Calculated properties

According to r²SCAN+rVV10 with HSE06 band edges, Ba vacancy in Ba3In2P4 [C2/c] (site 4e at 0 0.1 0.25) has a ZPL (e⁻ capture at q = +4) of 1.41 eV, a relaxation energy E_rel (electron capture, initial charge +4) of 0.66 eV, a mean phonon energy Eph for capture of an electron by the +4 charge state of 9 meV, a S (Huang–Rhys, lower bound) for e⁻ capture at q = +4 of 72.9, a classical barrier for nonradiative electron capture in the +4 charge state of 0.22 eV and a peak photon energy emitted if electron capture by the +4 charge state is radiative of 0.76 eV.
At the r²SCAN+rVV10 with HSE06 band edges level, Br at the Se position in CsTeSe3 [P21/c, #14] (at (0.35, 0.01, 0.71), Wyckoff 4e, for the growth condition that minimizes the defect's E_f) (remark: further charges may be stable) shows a defect formation energy E^f for a mid-gap Fermi level of 0.80 eV.
At the r²SCAN+U level, the BaMo2O16P4 (010) surface [P21/c, #14] (terminated by a half layer of O, with a half layer of O, MoP, O, O, O, O, P, O, O, Ba, O, O, P, O, O, O, O, MoP, 2 O, 2 O and MoP beneath) shows a surface formation energy of 1.2 J/m².
According to r²SCAN+rVV10, the ZnCdTeSe (01-18) surface [R3m, #160] (terminated by a half layer of CdSe, with ZnTe beneath, from the bulk band edges) has an electron affinity χ of 4.4 eV.
According to r²SCAN with HSE06 band edges, F at the O position in KC3O4N3 [C2/m, #12] (8j, frac. coords. 0.19 0.25 0.69, atomic μ fixed by the host's decomposition phases) (remark: further charges may be stable) has an E_f(q = +1, EF = E_VBM) of 0.68 eV and an E_f(q = -1, EF = E_VBM) of 2.31 eV.
At the r²SCAN with HSE06 band edges level, Sc at the Zn position in rutile ZnF2 (remark: further charges may be stable) shows a zero-phonon transition energy for hole capture by the q = 0 defect of 5.29 eV, a lattice reorganization energy λ (h⁺ capture, initial q = 0) of 1.54 eV, an average phonon energy for hole capture in charge state 0 of 54 meV, a lower limit of the Huang-Rhys parameter for hole capture at q = 0 of 28.7, a ΔEb (classical, nonradiative hole capture, q = 0) of 2.29 eV and a photoluminescence peak energy for radiative recombination of a valence-band hole with the defect in charge state 0 of 3.75 eV.
At the r²SCAN with HSE06 band edges level, Cu at an interstitial site in wurtzite BP (Δμ at the growth limit of lowest defect ΔHf) shows a defect formation energy E^f for a mid-gap Fermi level of 4.42 eV.
At the DFT-r2SCAN level, the (10-10) surface of Nd3MnAlS7 [P63] (ending in half a plane of Mn over 2 S) (remark: 4f moments left out) shows a local moment on the manganese atoms nearest the surface of 3.95 μ_B.
At the DFT-r2SCAN level, the (103) surface of SrMnRhGe2 [I-4m2] (ending in Rh over Ge and, on the other side, ending in Mn over Ge) shows an average surface energy of the two slab faces of 1.02 J/m² and a mean surface stress (fxx + fyy)/2 (tension positive) of 0.1 N/m.
At the DFT-r2SCAN level, the (01-1) surface of Y4Hf3O12 [P-1] (ending in O over O, O, O and O) shows a surface formation energy of 1.1 J/m².
According to DFT-r2SCAN, the Ru2MgO6 (101) surface [P42/mnm, #136] (O-terminated, with RuO beneath, from the bulk band edges) has an electron affinity χ of 6.5 eV.
At the r²SCAN with HSE06 band edges level, H at an interstitial site in GaIn3P4 [P-43m, #215] (Δμ at the growth limit of lowest defect ΔHf) shows an E_f(q = +1, EF = E_VBM) of 0.85 eV and an E_f(q = -1, EF = E_VBM) of 3.38 eV.